First-principles data

Task: estimate the transition-state theory on PBE0-D3(BJ) result for the gas-phase reaction ZrH4 + H2S → ZrH3(SH) + H2 (remark: not checked against measurements; the reactants first form a complex; the barrier from the reactants' complex may be much higher; at the collision or kT/h limit).
Answer: log10 of the rate per molecule in s⁻¹ under 100 Pa of the co-reactant (200 °C) 6.9, log10 of the rate per molecule in s⁻¹ under 100 Pa of the co-reactant (300 °C) 6.8 and log10 of the rate per molecule in s⁻¹ under 100 Pa of the co-reactant (400 °C) 6.8

Q: What does r2SCAN-D4//ωB97X-D3(BJ) give for the gas-phase dissociative ionization e⁻ + SnCl3(O2CH) → SnCl2(O2CH) + Cl⁺ + 2 e⁻ (remark: not checked against measurements)?
A: The thermochemical threshold energy at 0 K is 16.43 eV.

Q: What does r2SCAN+rVV10 give for the reaction Zn(NH2)* + F* + NH3(g) → Zn(NH2)2* + HF(g) at a top Zn atom (originally bonded to 4 F and 1 O) on fluorinated hexagonal wurtzite (P6_3mc) ZnO(10-10) with 11.9 F/nm² (in-plane supercell area: 1.34 nm2) (remark: not checked against measurements; the surface is metastable, as it has a lower form)?
A: The reaction energy of the ligand's uptake is 0.37 eV.

Task: estimate the transition-state theory on r2SCAN+rVV10 (no better than guessing on published processes) result for the initial uptake of tetrakis(dimethylamido)zirconium with no inhibitor on bare Co(0001) versus amorphous SiO2 with 4.1 OH per nm² (precursor at 10 Pa) (remark: this method missed its lab check on sticking probabilities; first steps on ideal surfaces, not a film's selectivity; one patch of a glass that a learned potential made; the slab has a lower form; this approach missed its lab check on selectivity; uptake on Co(0001) may be too high; uptake on SiO2 may be too high).
Answer: log10 of the uptake rate on Co(0001) over that on SiO2 (150 °C) 0.0, log10 of the uptake rate on Co(0001) over that on SiO2 (250 °C) 0.0 and log10 of the uptake rate on Co(0001) over that on SiO2 (350 °C) 0.0

Task: estimate the r2SCAN result for the gold–indium complex (Au_{Si}–In_{Si}) in diamond cubic elemental silicon (spin magnetic moments of 2 and 1 μB in charge states 0 and -1, respectively) (remark: the spin is unsure; a lower electronic state was found; such values missed their lab check).
Answer: relaxation energy (charge 0, from the geometry of charge -1) 0.11 eV, Huang Rhys factor (charge 0, from the geometry of charge -1) 7.7, effective phonon energy (charge 0, along the 0/-1 configuration coordinate) 14 meV, relaxation energy (charge -1, from the geometry of charge 0) 0.08 eV, Huang Rhys factor (charge -1, from the geometry of charge 0) 6.1 and effective phonon energy (charge -1, along the 0/-1 configuration coordinate) 14 meV

Task: estimate the harmonic transition-state theory on RPBE//rev-vdW-DF2 result for H loss from cyclo[CH(CH2CH3)CH2CH2CH2CH2]* to the surface, giving cyclo[C(CH2CH3)CH2CH2CH2CH2]* + H*, on Ir(211) (remark: the reactant is unbound in this method, so this means little).
Answer: log10 of the forward rate constant in s⁻¹ (200 °C) 5.1, log10 of the forward rate constant in s⁻¹ (300 °C) 6.4 and log10 of the forward rate constant in s⁻¹ (400 °C) 7.3

Task: estimate the r2SCAN+rVV10 result for zinc blende Al0.67Sc0.33N with Ge on 6.25% of the cation sites and compensating vacancies on 2.08% of the cation sites (stress-free, one quasi-random Al28Sc16Ge3N48 cell) (remark: not checked against measurements).
Answer: lattice constant a 4.542 Å

Q: What does RPBE at r2SCAN's lattice give for substitutional nitrogen on the oxygen site in monoclinic zirconium oxide [P2_1/c, no. 14] (charge -1, at a 4-fold site of O, C1 symmetry, atom: the defect's N, with 4 Zr and 1 O as neighbours)?
A: The single-atom (Einstein) wavenumber (stiffest axis, with all other atoms held) is 634 cm-1.

Task: estimate the DD-r2SCAN result for substitutional cobalt on the boron site in cubic boron monoarsenide [F-43m, no. 216] (spin magnetic moments of 2 and 3 μB in charge states 0 and -1, respectively).
Answer: transition level above valence band (0/-1) 0.41 eV and transition level below conduction band (0/-1) 1.47 eV

Task: estimate the r2SCAN+rVV10 result for HNEt2 adsorbed on fluorinated monoclinic HfO2(-111), with 18.3 F per nm² (undissociated, 0.76 molecules/nm²) (remark: the surface is metastable, as it has a lower form; a bond of the surface opens).
Answer: shortest bond from adsorbate N to surface Hf 2.46 Å, shortest hydrogen bond (N-H···F, from the adsorbate's H to the acceptor) 1.90 Å, largest change in C-N bond length on adsorption 0.054 Å and largest change in C-H bond length on adsorption -0.019 Å

Q: What does rev-vdW-DF2 give for the reaction CN* → C* + N* on Si-terminated PtSi(011) (axes b < a < c) (remark: this method missed its lab check; the surface itself rearranges; a much lower path may exist)?
A: The activation barrier from the adsorbed reactant is 3.73 eV.

Task: estimate the HSE06 result for (NH2)_S in free-standing monolayer 2H-MoS2 (remark: a charge is only barely stable; such values missed their lab check).
Answer: transition level above valence band (0/-1) 2.21 eV, transition level below conduction band (0/-1) 0.01 eV and transition level relative to the vacuum level (0/-1) -4.16 eV

Q: What does TASK give for a Si dangling bond (backed by two Si and one Ge, a model of the Pb1 centre) near the interface of SiO2 on biaxially strained Si0.75Ge0.25(001) (in-plane lattice constant of Si) (Si0.75Ge0.25 side of interface 1, d = 1.0 Å) (remark: one site in one model; the same calculation in HSE06 failed its lab check on Si and SiC)?
A: The effective correlation energy U (charge 0) is 1.05 eV.

Q: What does LAK on r2SCAN geometries give for a Ga atom (bonded to 4 O; 3.24 Å from the defect) at an O vacancy (charge +2; the missing O was bonded to 1 Ga and 3 Zn; nearest metals Zn at 2.0 Å, Zn at 2.3 Å, Zn at 2.5 Å, Ga at 3.2 Å and Ga at 3.2 Å) in gallium zinc oxide (amorphous, 1 Ga per 1 Zn) (remark: such values missed their lab check; a learned potential made the glass; includes a lasting rearrangement of the glass)?
A: The quadrupole coupling C_Q of ⁷¹Ga is 17.7 MHz.

Q: What does r2SCAN+rVV10 give for AlMe2(OiPr) adsorbed on bare α-Al2O3(0001) (undissociated, 0.73 molecules/nm²) (remark: not checked against measurements; counts from the monomer, though the vapour can be largely dimers; at best metastable, as a reacted form is lower in r2SCAN+rVV10)?
A: The adsorption energy (negative if bound) is -5.09 eV.

Task: estimate the LAK ΔSCF on r2SCAN geometries result for an O atom (of a hydroxyl; neighbours Zn at 1.98 Å (which has 4 O), Zn at 2.15 Å (5 O), In at 2.30 Å (5 O); H at 0.968 Å; 0.97 Å from the defect) at interstitial H (charge -1; as a hydroxyl; nearest metals Zn at 2.3 Å, Zn at 2.5 Å, In at 2.7 Å, In at 2.9 Å and In at 2.9 Å) in indium zinc oxide (amorphous, 2 In per 1 Zn) (remark: a learned potential made the glass; it may ionize in a larger cell; metals trap two of the electrons, and in HSE06 such forms are almost never as stable as charge +1; includes a lasting rearrangement of the glass; without the cell's charged background, about 0.2 eV higher per unit of positive charge).
Answer: core-level O 1s binding-energy shift (relative to its element's mean in the defect-free film) 1.41 eV